At the r²SCAN+SOC level, CoSi [P21/c] shows a calculated energy gap of 0.0 eV.
According to rVV10, germanous oxide [#29] has a V/N of 17 A^3/atom.
According to PBEsol, NiLi7 [Fm-3m] has a V/N of 16 A^3/atom.
At the PBEsol level, CaAl$_2$GaSi [#107] (remark: without LO-TO splitting) shows a highest-frequency Γ mode without LO–TO splitting of 347 1/cm.
According to LDA, LaZnIn$_2$ [#123] has a density of states within about 0.2 eV of the Fermi energy of 0.475 states/eV per atom and a mean carrier speed at the Fermi energy of 6.255 10⁵ m/s.
At the rigid-ion Morse (force field) level, Mg3ZnO4 [R-3m] (-1.5% uniaxial strain along [0001]) shows an E(ε) − E(0) of 1.793 meV/atom and a tension-positive uniaxial stress of -4.032 GPa.
According to rVV10, Y2H2Se3S [Pm] has a bulk modulus K of 28 GPa.
According to HSE06, MgYScAu$_2$ [#119] has a density of states within about 0.2 eV of the Fermi energy of 0.668 states/eV per atom.
According to M06-2X, Cd$_6$S$_2$SeTe$_3$ [#156] has a calculated energy gap of 3.1 eV.
At the PBEsol level, Ti$_3$Zn$_2$Ga [#164] (at the lattice parameters of Sc$_3$Zn$_2$Ga) shows a ρλ along the c-axis of 16.35 10⁻¹⁶ Ω m².
According to r2SCAN, NaLiClI [Cc] has a direction-averaged optical dielectric constant of 2.587 and a long-wavelength index of refraction (isotropic average) of 1.608.
According to HSE12s, Zr$_2$Sn [#129] has a density of states within about 0.4 eV of the Fermi energy of 0.680 states/eV per atom.